First-principles data

## Al2BaTe2Se2 (Cccm)
r2SCAN+rVV10 results
nearest-neighbour bond length d(Al–Se): 2.40 angstrom
nearest-neighbour bond length d(Al–Te): 2.60 angstrom
nearest-neighbour bond length d(Ba–Te): 3.49 angstrom

## Al2S3 (R-3c)
r²SCAN results
nearest-neighbour bond length d(Al–S): 2.38 angstrom

## VTl3F6 (R-3m)
r2SCAN+U results
nearest-neighbour bond length d(V–F): 1.95 angstrom
nearest-neighbour bond length d(Tl–F): 2.73 angstrom

## GaBeCuSe3 (Cm)
r²SCAN results
nearest-neighbour bond length d(Be–Se): 2.20 angstrom
nearest-neighbour bond length d(Ga–Se): 2.38 angstrom
nearest-neighbour bond length d(Cu–Se): 2.39 angstrom

## Bi4As2S3 (P-3m1)
r2SCAN+rVV10 results
nearest-neighbour bond length d(Bi–S): 2.74 angstrom
nearest-neighbour bond length d(Bi–As): 2.86 angstrom

## Ga2BaSiSe6 (P1)
r2SCAN+rVV10 results
nearest-neighbour bond length d(Si–Se): 2.27 angstrom
nearest-neighbour bond length d(Ga–Se): 2.37 angstrom
nearest-neighbour bond length d(Ba–Se): 3.49 angstrom

## CaBi2O4 (C2/m)
r2SCAN+rVV10 results
nearest-neighbour bond length d(Bi–O): 2.14 angstrom
nearest-neighbour bond length d(Ca–O): 2.31 angstrom

## ordered Mg0.5Hg0.5S (P-4m2)
r²SCAN results
nearest-neighbour bond length d(Mg–S): 2.45 angstrom
nearest-neighbour bond length d(Hg–S): 2.56 angstrom